Computed values

When CH₃CH₂I(ads) → CH₂CH₂I(ads) + H(ads) on Ru(0001) at a Cl precoverage of 5.9 nm⁻² (supercell area of 1.02 nm²) is calculated with harmonic transition-state theory on r²SCAN+rVV10//rev-vdW-DF2 (remark: the same calculation in rev-vdW-DF2 missed its lab check on clean surfaces' barriers; the barrier may be too high, as the path starts above the reactants' lowest state; any barrier to entering the layer is left out), the log₁₀ of the reaction probability per gas-surface collision at 300 °C, without blocking by the layer is -2.1.
We ran DFT-HSE06 on gallium vacancy near the heterointerface of pseudomorphic Al₀.₂₅Ga₀.₇₅N grown on GaN(0001) (6.1 Å into the Al₀.₂₅Ga₀.₇₅N from interface 2, the N-face (0001̄) of GaN against Al₀.₂₅Ga₀.₇₅N, site bonded to 4 N) (remark: one site in one model; a metastable level; the defect moves or rebonds away from this site; includes a wider rearrangement of the stack; a broken-symmetry spin state; this method missed its lab check) and found that its trap energy ET − EV for the +2/+1 transition, with respect to the GaN valence band is 0.56 eV, its energy from the +2/+1 defect transition level up to the GaN CBM is 2.65 eV, its trap energy ET − EV for the +2/+1 transition, with respect to the Al₀.₂₅Ga₀.₇₅N valence band is 0.83 eV and its energy from the +2/+1 defect transition level up to the Al₀.₂₅Ga₀.₇₅N CBM is 2.89 eV.
When a surface Co atom (bonded to 9 Co, and to O of the adsorbate; 0.1 Å above the adsorbate-free surface's top heavy atom; one of 4 alike) beside the adsorbed product of the step O2 → O* + O* (O2 dissociates at its O-O bond) on clean Co(0001) (coverage 1.19 × 10¹⁴ cm⁻²) is calculated with r²SCAN+rVV10 (remark: the product may have lower forms), the min. Co-Co bond distance is 2.39 angstrom, the largest bond length d(Co–Co) is 2.64 angstrom and the cobalt–oxygen bond distance to the adsorbate is 1.83 angstrom.
When the band of the symmetric Ge-Si stretch of Si bonded to two Ge (one mode per cell) at the reacting site after the step SiH2* → Si* + H2(g) (bridging the two atoms of one dimer (Ge and Ge)) on otherwise H-covered Si(001)-2×1, with its top layer of Ge (2.4 nm² cell) is calculated with rev-vdW-DF2 (remark: the product may have lower forms), the harmonic frequency is 369 cm-1.
We ran HSE06 on r²SCAN geometries on an O atom (bonded to 1 Ga and 3 Zn; 2.86 Å from the defect) at interstitial H (charge -1; as a hydroxyl; nearest metals Zn at 2.3 Å, Zn at 2.5 Å, Zn at 2.5 Å, Zn at 2.6 Å and Zn at 2.9 Å) in non-crystalline In–Ga–Zn oxide with [In]:[Ga]:[Zn] = 1:1:4 (remark: such values missed their lab check; a learned potential made the glass; metals trap two of the electrons, and in HSE06 such forms are almost never as stable as charge +1; includes a lasting rearrangement of the glass) and found that its electric quadrupole coupling constant C_Q of the O-17 nucleus is -2.96 MHz.
We ran HSE06-D3(BJ)//r²SCAN+rVV10 on the reaction Y* + F* + HCl(g) → YCl* + HF(g) at the added Y atom (originally bonded to 6 F) on YF3(010) with one added YF3 unit (1.66 nm² cell) (remark: not checked against measurements) and found that its ligand uptake energy (negative = exothermic) is -0.03 eV.
We ran DD-PBE0 on HSE06 geometries on the S-vacancy pair (SP–VGa) in zincblende GaP in #216 (charge 0, spin 1, about C3v symmetry, nucleus: S with 3 Ga at 2.35 Å, part of the defect, 3.81 Å from the atom with the most spin) (remark: the isotropic part lacks core polarization) and found that its isotropic ³³S hyperfine constant is -1.39 MHz and its b(³³S) [A∥ = a + 2b] is -0.07 MHz.
We ran transition-state theory on RPBE-D3(0) on r²SCAN+rVV10 geometries on one H2O molecule on free-standing monolayer h-BN with a four-atom hole (one N and its three neighbours) whose 6 rim atoms each carry one H (remark: not checked against measurements; rough, by a factor of ten or more; no tunnelling) and found that its log10 of the crossing frequency in s⁻¹ through a single pore from the gas at 1 bar, 25 °C is -6.8 and its log10 of the crossing frequency in s⁻¹ through a single pore from the gas at 1 bar, 400 °C is -0.5.
We ran rev-vdW-DF2 on AlH3(N(CH3)3) adsorbed on Al-terminated θ-CuAl2(001) precovered with 1.1 iPr-amd per nm² (1.83 nm² cell, iPr-amd: N,N'-diisopropylacetamidinate) (remark: this method missed its lab check on clean surfaces; the clean surface's cell may differ in width) and found that its coverage-induced change in adsorption energy from the clean surface (positive if weaker) is 0.31 eV.
We ran r²SCAN+rVV10 on CH4 adsorbed on hydroxylated α-Al2O3(1-102), with 4.1 terminal OH and 4.1 bridging OH per nm² (coverage 0.82 per nm², intact) (remark: not checked against measurements) and found that its binding energy to the surface (negative if bound) is -0.22 eV.
When the reaction Ir(EtCp)(cod)* → Ir(cyclo[C(CHCH3)CHCHCHCH])(cod)* + H* on Ir(111) precovered with 3.7 CO per nm² (1.61 nm² cell, cod: 1,5-cyclooctadiene) is calculated with rev-vdW-DF2 (remark: this method missed its lab check on clean surfaces' barriers; any barrier to entering the layer is left out), the energy of the activated complex relative to the reactant in the gas phase is -0.80 eV.
We ran rev-vdW-DF2//r²SCAN+rVV10 on the removal of one surface atom as Zr(g) on initially unpassivated ZrN(100) with hydrogen adsorbed to an areal density of 9.5 atoms/nm² (0.84 nm² supercell) (remark: not checked against measurements; an upper bound) and found that its lowest removal energy found among the sites, with any ligands supplied by the surface is 11.13 eV.
When the band of the bend of OH bonded to three Hf (mixed with the bend of OH bonded to two Hf; the lower in wavenumber of 2 such; one mode per cell) at the reacting site before the step O-H* + O-HfCl3* → (O)2HfCl2* + HCl (earlier: HfCl4 binds at O-H and loses Cl as HCl; one surface proton had also moved) on hydroxylated m-HfO₂(001) with 7.6 bridging OH/nm² (1.1 nm² surface cell) is calculated with r²SCAN+rVV10 (remark: such values missed their lab check in r2SCAN+rVV10; less sure, as it couples to atoms that were held), the harmonic frequency is 611 cm-1.
We ran r²SCAN+rVV10 on the etch step *Ga + *OH + HCl(g) → *Ga-Cl + H2O(g) (HCl turning OH into H2O; once the site has reacted with 1 HCl) on β-Ga₂O₃(010) (clean surface) (cell area 1.37 nm²) (remark: not checked against measurements; a barrierless path may exist; the surface is metastable, as it has a lower form) and found that its intrinsic activation barrier (referenced to the adsorbed reactants) is 0.15 eV, its ETS (relative to separated reactants) is -0.19 eV and its transition-state energy relative to the adsorbed products is 1.23 eV.
We ran DFT-r2SCAN on an O atom (bonded to 3 In and 1 Zn; 3.81 Å from the defect) at interstitial H (charge +1; as a hydroxyl; nearest metals Zn at 2.4 Å, In at 2.6 Å, In at 2.8 Å, In at 2.9 Å and In at 3.0 Å) in non-crystalline In-Zn oxide of metal composition In:Zn = 2:1 (remark: not checked against measurements; a learned potential made the glass; the structure isn't a minimum in HSE06; without the cell's charged background, about 0.2 eV higher per unit of positive charge; with the core hole its sign may differ) and found that its O 1s binding energy shift in the initial-state approximation, relative to the O mean in the pristine film is -0.24 eV and its O 1s binding energy shift without final-state effects, relative to the same atom in the absence of the defect is 0.03 eV.
When Ba-doped, O-deficient tetragonal Hf₀.₅Zr₀.₅O₂ (P42/nmc) with Ba on 6.25% of cation sites and compensating vacancies on 3.12% of O sites (in-plane cell vectors of the polar phase's (111) plane scaled by +2% biaxial strain, own orientation of lowest energy, one special quasi-random Hf₁₅Zr₁₅Ba₂O₆₂ cell) is calculated with r²SCAN+rVV10 (remark: this method missed its lab check; the polar phase is strongly distorted; the tetragonal cell is distorted, and is tetragonal only on average), the energy above the polar Pca2_1 film is 13.0 meV per formula unit.
When gaseous Zn(NMe2)2 (name: bis(dimethylamido)zinc) is calculated with binary-encounter-Bethe (BEB) theory on G0W0 levels//ωB97X-D3(BJ) (remark: not checked against measurements), the total EI cross section (8 eV) is 0.0224 Å², the total EI cross section (10 eV) is 0.739 Å², the total EI cross section (12 eV) is 1.52 Å², the total EI cross section (15 eV) is 3.31 Å², the total EI cross section (20 eV) is 7.47 Å² and the total EI cross section (30 eV) is 13.6 Å².
When the etch step (*N)2SiF2 + HF(g) + HF(g) → (*N)SiF3 + *NH + HF(g) (HF breaking the Si-N back bond, with a second HF as the proton's relay; once the site has reacted with 1 HF) on a-Si₃N₄ surface at coverages of 4.3 nm⁻² for NH₂ and 4.3 nm⁻² for NH (fourfold-coordinated Si, initially 1.59/1.61 Å from its F neighbors and 1.73/1.75 Å from its N neighbors, 1.73 Å bond dissociates, 1.16 nm² simulation cell) is calculated with r²SCAN+rVV10 (remark: this method missed its lab check on barriers; a higher saddle may lie on the way; its edge-sharing tetrahedra may be unusually reactive; one patch of a glass that a learned potential made; one site of one small amorphous model; the surface is metastable, as it has a lower form), the ETS (relative to separated reactants) is -0.21 eV and the transition-state energy relative to the adsorbed products is 0.84 eV.
When Cl replacing O (ClO) in monoclinic ZrO₂ in #14 (charge 0, at a 3-fold site of O, C1 symmetry, atom: the defect's Cl, with 3 Zr and 9 O as neighbours) is calculated with HSE06 at r²SCAN's lattice, the Einstein wavenumber ν̃_E in the stiffest direction with the remaining atoms held fixed is 435 cm-1.
We ran ωB97M-V//ωB97X-D3(BJ) on the gas-phase reaction In(CH₃)₃ + PH₃ → In(CH₃)₂(PH₂) + CH₄ (remark: this method missed its lab check on activation energies) and found that its enthalpy barrier at 298 K with respect to the free reactants on the singlet potential energy surface is 116.8 kJ/mol.
When the gas-phase abstraction Ru(PhEt)(chd) + F → Ru(cyclo[CH2CHCHCHCHCH])(PhEt) + HF (PhEt: ethylbenzene, chd: 1,3-cyclohexadiene) is calculated with r²SCAN-D4//ωB97X-D3(BJ) (remark: the same calculation in ωB97M-V missed its lab check on activation energies), the enthalpic barrier at 298 K from infinitely separated reactants along the doublet reaction path is -188.7 kJ/mol.
We ran transition-state theory with Eckart tunneling on CCSD(T)//ωB97X-D3(BJ) on the bimolecular oxidative-addition reaction between Ru(CO)₄(g) and HF(g) producing RuHF(CO)₄(g) (remark: the same calculation in ωB97M-V missed its lab check on rates; may be far slower at low pressure; its basis overbinds saddles with such heavy atoms, so the barrier is probably too low) and found that its log10 of the bimolecular rate constant in cm³/(molecule·s) at 100 °C (high-pressure limit) is -23.5, its log10 of the bimolecular rate constant in cm³/(molecule·s) at 200 °C (high-pressure limit) is -21.3, its log10 of the bimolecular rate constant in cm³/(molecule·s) at 300 °C (high-pressure limit) is -19.9 and its log10 of the bimolecular rate constant in cm³/(molecule·s) at 400 °C (high-pressure limit) is -18.8.
When Sn replacing Te (SnTe) in monoclinic BiSbTe₃ in #10 (ordered alloy, 2n, first shell of 1 Sb plus 2 Bi averaging 3.04 Å) is calculated with r²SCAN+rVV10 (remark: this charge state isn't settled), the nearest-neighbour Sn–Te distance, charge state +2 is 2.96 angstrom, the Δr(Sn) from the lattice site, q = +2 is 0.91 angstrom, the nearest-neighbour Sn–Sb distance, charge state 0 is 2.98 angstrom, the Δr(Sn) from the lattice site, q = 0 is 0.39 angstrom, the nearest-neighbour Sn–Sb distance, charge state -2 is 3.00 angstrom and the Δr(Sn) from the lattice site, q = -2 is 0.43 angstrom.
We ran rev-vdW-DF2 on SiFCH3 adsorbed on Si-terminated ZrSi2(021) (axes c < a < b) and found that its shortest Si-Si bond length at the adsorbate/surface interface is 2.41 angstrom, its carbon–hydrogen bond length in the adsorbate is 1.10 angstrom, its carbon–silicon bond length in the adsorbate is 1.88 angstrom and its silicon–fluorine bond length in the adsorbate is 1.64 angstrom.